Calculations on the etch step Cl2(g) → 2 Cl (each on 1 Co and 1 Si) (Cl2 breaking its Cl-Cl bond) on pristine Si–Co–Si-terminated (111) surface of CoSi₂ (1.10 nm² slab cell) with r²SCAN+rVV10 yield a ZPVE correction to the adsorption energy before reaction of 0.01 eV and a change in zero-point energy from the separated reactants to the product of 0.04 eV. With HSE06, we obtain for a Si vacancy near the interface of pseudomorphic Si0.75Ge0.25 on Si(001) (7.5 Å into the Si from interface 1, at a site bonded to 4 Si) (remark: one site in one model; this method missed its lab check) an energy of the -1/-2 charge transition level above the valence-band maximum of silicon of 0.88 eV and an E_CBM(Si) − ε(-1/-2) of 0.25 eV. With harmonic transition-state theory on RPBE//rev-vdW-DF2, we obtain for the reaction MoI* + H* → Mo* + HI* on Mo/N-terminated β-Mo2N(001) (remark: only an estimate, as no saddle converged) a log10 of the forward rate constant in site⁻¹ s⁻¹ at 200 °C and unit coverages of -10.3, a log10 of the forward rate constant in site⁻¹ s⁻¹ at 300 °C and unit coverages of -6.2, a log10 of the forward rate constant in site⁻¹ s⁻¹ at 400 °C and unit coverages of -3.3 and a log10 kb (s⁻¹ per site, unit coverages) at 300 °C of 11.5. With vdW-DF2, we obtain for the methanol/Ni(111) adsorption system with a clean substrate surface (molecular adsorption, coverage 1.20 nm⁻²) (remark: the same calculation in r2SCAN+rVV10 missed its lab check) an Ead (negative values indicate attraction to the surface) of -0.46 eV. Calculations on an In atom (bonded to 6 O; 2.92 Å from the defect) at an O vacancy holding one H (charge -1; as H on metal; the missing O was bonded to 3 In and 1 Zn; nearest metals Ga at 1.7 Å, In at 1.7 Å, In at 2.5 Å, In at 2.9 Å and Zn at 3.2 Å) in amorphous In-Ga-Zn oxide (In:Ga:Zn = 4:1:1) with r²SCAN (remark: such values missed their lab check, which had only other elements; a learned potential made the glass; metals trap two of the electrons, and in HSE06 such forms are almost never as stable as charge +1) yield a C_Q (e²qQ/h) of ¹¹⁵In of 85 MHz and an asymmetry parameter η of the electric field gradient tensor of 0.87. Calculations on the reaction Mo((CH3)3CN)2(N(CH3)2)2* + H* → Mo((CH3)3CN)2(N(CH3)2)* + HN(CH3)2* on Si-terminated tetragonal MoSi2(112) with r²SCAN+rVV10//rev-vdW-DF2 (remark: this method puts whole depositions too far uphill) yield a reaction energy at infinite separation of the adsorbed species of -1.21 eV. With ωB97M-V/SMD//B3LYP-D4, we obtain for aqueous Si-N scission with HF as the etching species (Si(CH₃)(NH₂)₂-NHSiH₃ cluster for SiCN) (associative pathway, 3 additional explicit waters, etchant concentration 1 mol/L) (remark: this method missed its lab check; probably overstates the barrier, as another protonated group would leave first; ωB97M-V's Si-N barriers are far below those from measured etch rates) a gas-phase electronic contribution to ΔG‡ at 25 °C of 142.3 kJ mol⁻¹, a solvation part of ΔG_act (continuum model, T = 25 °C) of -71.0 kJ mol⁻¹, a ΔZPE term of the free-energy barrier ΔG‡ at 25 °C of -3.2 kJ mol⁻¹, a ΔH‡_thermal (25 °C, excl. ZPE) of -0.1 kJ mol⁻¹ and an entropic barrier −TΔS‡ at 25 °C of -1.7 kJ mol⁻¹. With r²SCAN+rVV10, we obtain for one HF molecule on free-standing monolayer h-BN with a ten-atom hole (two fused rings) whose 8 rim atoms each carry one H (the relaxed defect's two sides differ, and one is called the upper) a zero-point energy correction at the permeation transition state relative to the free gas of 0.033 eV. Calculations on an inhibitor layer of ethanol (bound by EtOH → C2H5O* + ½ H2) on Mo(110) (clean surface) (in-plane cell area 1.54 nm²) with RPBE//r²SCAN+rVV10 (remark: r2SCAN+rVV10 missed its lab check on layers' densities and losses) yield a reaction energy per newly adsorbed molecule as the surface density rises from 0 to 0.7 molecules/nm² of -0.97 eV, a reaction energy per newly adsorbed molecule as the surface density rises from 0.7 to 1.3 molecules/nm² of -0.80 eV, a reaction energy per newly adsorbed molecule as the surface density rises from 1.3 to 2.6 molecules/nm² of -0.88 eV, a reaction energy per newly adsorbed molecule as the surface density rises from 2.6 to 3.3 molecules/nm² of -0.76 eV, a reaction energy per newly adsorbed molecule as the surface density rises from 3.3 to 4.6 molecules/nm² of -0.51 eV and a reaction energy per newly adsorbed molecule as the surface density rises from 4.6 to 5.2 molecules/nm² of 0.17 eV. Calculations on the Na–La pair (neutral atoms, isolated) (lowest-energy state found, separate α and β spatial orbitals) with scalar-relativistic r²SCAN yield a twice the total spin projection (2S_z) at 0.2 Å of 2, a twice the total spin projection (2S_z) at 0.25 Å of 2, a twice the total spin projection (2S_z) at 0.3 Å of 2, a twice the total spin projection (2S_z) at 0.35 Å of 2, a twice the total spin projection (2S_z) at 0.4 Å of 2 and a twice the total spin projection (2S_z) at 0.45 Å of 2. Calculations on the loss of a single Cl ligand (Al(acac)Cl₂* → Al(acac)Cl* + Cl*) on NiAl(110) with mixed Al/Ni termination (acac: acetylacetonate) with rev-vdW-DF2 yield an Al-Cl bond length in the transition state (breaking bond) of 3.13 angstrom, a transition-state imaginary-mode wavenumber with immobile slab atoms, sign dropped of 16 cm⁻¹, a net adsorbate charge at the transition state from Bader analysis of -0.38 e and a change in forward activation energy on including zero-point energy of -0.01 eV. With ωB97M-V//ωB97X-D3(BJ), we obtain for the gas-phase dissociative electron attachment e⁻ + HfCpMe2 → HfCpMe⁻ + CH3 (remark: not checked against measurements) a reaction threshold energy from thermochemistry at 0 K of 2.75 eV. Calculations on a Ga dopant on a Si site (Ga_Si) in β-Si₃N₄ (space group P6₃/m, #176) (spin state with total moment 1 μB for defect charge 0 and 0 μB for defect charge -1) with HSE06 yield a total mass-weighted distortion ΔQ (0/-1) of 1.23 amu^½ Å and a largest single-atom relaxation between charge states 0 and -1 of 0.10 angstrom. Calculations on the (3̄ 0 1̄)/(5 3̄ 4) asymmetric GB (θ = 45°) of WSi₂ (C11b) with PBEsol with spin–orbit coupling + Landauer transport (remark: the same calculation in r2SCAN missed its lab check on pure metals' clean boundaries; sensitive to the cell, as the crystal has few channels; a form of nearly equal energy has another resistance) yield an areal resistance of 22.3 fΩ m², an average probability that an electron coming from the (3̄ 0 1̄) grain is reflected of 75.0 %, an average probability that an electron coming from the (5 3̄ 4) grain is reflected of 76.4 % and a Landauer conductance per unit cross-sectional area of 0.03394 ×10¹⁵ S/m². With PBEsol ΔSCF on r²SCAN+rVV10 geometries, we obtain for a Cl atom (bonded to Hf of the surface) of reacted SiCl2 (split into ClSi (on Hf and O) and Cl (on Hf)) on hydroxylated monoclinic HfO₂(1̄11) surface (2.3 terminal OH/nm², 2.3 bridging OH/nm²) (at a coverage of 0.76/nm²) (remark: its lab check passed, but had no case like this; other products may be lower) a BE(Cl 2p3/2) relative to E_vac of the surface prior to adsorption (single-line experimental calibration) of 202.94 eV. Calculations on an As dopant on an Al site (As_Al) in w-AlN with HSE06 (remark: a charge may not be stable; the host's gap may be too narrow) yield a charge-state transition level (2-/4-) referenced to the VBM of 5.54 eV and a charge-state transition level (2-/4-) under the CBM of 0.06 eV. Calculations on H_i in an m-HfO₂(010) stack with TiN(001) electrodes on both sides (m-HfO₂, interface 1, distance to outer electrode plane 4.2 Å, defect density 9.4×10¹³/cm²) with HSE06 (remark: one site in one model; includes another atom's leaving its site) yield a Bader electrons gained by the electrode from the defect of -0.43, a shortest bond length of the H atom, to Hf of 1.97 angstrom and a charge state of the H atom by Bader charge partitioning of -0.58 e. Calculations on a vacancy of In next to a vacancy of O in InGaZnO4 (space group P2/m) (Ga and Zn ordered in rows, charge 0, spin 1/2, on the In site with 6 O at a mean 2.19 Å and the O site with 3 In and 1 Zn at a mean 2.12 Å, about Cs symmetry, nucleus: Ga with 5 O at 1.87 to 2.17 Å, 4.81 Å from the atom with the most spin, mean of 2 alike) with r²SCAN on HSE06 geometries (remark: the isotropic part lacks core polarization; in a test radical the isotropic part was over 25% off the all-electron value) yield a ⁶⁹Ga isotropic hyperfine coupling of -7.75 MHz and an axial hyperfine coupling constant b of ⁶⁹Ga (with A∥ = a + 2b) of 0.31 MHz. Calculations on RhP3 (space group Im-3) (r2SCAN structure) with r²SCAN with spin–orbit coupling + Boltzmann transport with a constant mean free path (remark: not checked against measurements; its Fermi surface is small, so slight doping could change this greatly) yield a Δρ⊥/ρ0 (orbital, averaged over three axes, Bλ = 100 T·nm) of 2.5 %, a Δρ⊥/ρ0 (orbital, averaged over three axes, Bλ = 1000 T·nm) of 140 %, a longitudinal orbital magnetoresistance Δρ/ρ at Bℓ = 100 T nm, averaged over three axes of 0.37 % and a longitudinal orbital magnetoresistance Δρ/ρ at Bℓ = 1000 T nm, averaged over three axes of 4.9 %. With transition-state theory on HSE06-D3(BJ)//r²SCAN+rVV10, we obtain for bis(ethylcyclopentadienyl)ruthenium adsorbed on a full inhibitor layer of acetylacetone (enol) (bound by Hacac + OH* → C5H7O2* + H2O; 3.1 per nm²), less one molecule per cell, on amorphous Ta2O5 with 4.7 OH per nm² (1.27 nm² cell, gas at 10 Pa) (remark: not checked against measurements; one patch of a glass that a learned potential made; the slab has a lower form; with estimated vibrations) a log10 of the equilibrium fractional coverage by the intact molecule at 250 °C, ignoring reactions of -3.6. Calculations on the gas-phase dissociative electron attachment e⁻ + BH2 → BH⁻ + H with PBE0-D3(BJ)//ωB97X-D3(BJ) (remark: not checked against measurements) yield a reaction threshold energy from thermochemistry at 0 K of 3.34 eV. Calculations on the reaction Si2H6(g) → Si2H5* + H* (dissociative adsorption) at the two atoms of the upper terrace's last dimer (bare Si and bare Si) on otherwise H-saturated Si(001)(2×1) containing rebonded SB steps (in-plane supercell area 4.73 nm²) with HSE06-D3(BJ)//r²SCAN+rVV10 with a ωB97M-V cluster correction (remark: not checked against measurements; a bare dimer is flat rather than buckled in some state) yield an energy change on going from the separated reactants to the product of -2.52 eV. Calculations on Al randomly substituted for Ni in Ni₅Al₃ (space group Cmmm, #65) (Ni-site fraction 10%, overall site fraction 6.2/100, no phonons, direction-averaged) with PBEsol + Kubo-Greenwood (remark: not checked against measurements; may be somewhat high, as the method gives the perfect crystal a resistivity too) yield a ρ_res of 43.6 μΩ·cm and a residual resistivity per unit defect concentration of 7.0 μΩ cm per % of sites. With HSE06, we obtain for the Ga vacancy adjacent to a Ti dopant on a Ga site (V_Ga–Ti_Ga) in monoclinic Ga₂O₃ (charge 0, spin 1, on the Ga site with 4 O at a mean 1.84 Å and the Ga site with 4 O at a mean 1.84 Å, about C2h symmetry, nucleus: Ga with 4 O at 1.83 to 1.88 Å, 3.25 Å from the atom with the most spin, mean of 4 alike) a ⁶⁹Ga nuclear quadrupole coupling eQV_zz/h of 14.9 MHz, a ηQ of 0.52 and a N↑ − N↓ in the atom's Voronoi cell of -0.001 electrons.